Simulation summary

| Formula | Theory | Remark | Adsorption energy relative to the free atom (negative = bound) [eV] |
|---|---|---|---|
| single Cu adatom on Cu(100) with a 3:1 Cu:Ru mixed surface layer | DFT (PBEsol) | the same calculation in r2SCAN+rVV10 missed its lab check on metal adatoms; the added element's arrangement is assumed | -3.644 |